First-principles data

| Formula | Space group | lab value | Method | Remark | ΔHf [eV atom⁻¹] |
|---|---|---|---|---|---|
| AlGaIn2Te4 | C2, No. 5 | - | GGA-PBEsol | - | -0.22 |
| alpha-PbO2-type germanium oxide | Pbcn, No. 60 | GeO2 (phase not stated): formation enthalpy -536.8 kJ/mol (298 K) | LDA | doubtful: it includes the strain energy of another functional's geometry | -2.01 |
| Ca4GeTe5 | I4 | - | revTPSS | doubtful: it includes the strain energy of another functional's geometry | -1.40 |
| InPdPtLa | P-6m2, No. 187 | - | optB88-vdW | doubtful: it includes the strain energy of another functional's geometry | -0.86 |
| NiVGe | Pnma, No. 62 | - | HSE06 | doubtful: it includes the strain energy of another functional's geometry | -0.37 |
| Al2SeS2 | Cc, No. 9 | - | vdW-DF-cx | doubtful: it includes the strain energy of another functional's geometry | -1.09 |
| Al2Cu4AgNi | R3m, No. 160 | - | r²SCAN | - | -0.14 |
| InPd5AgSb | I4mm, No. 107 | - | HSE06 | - | -0.47 |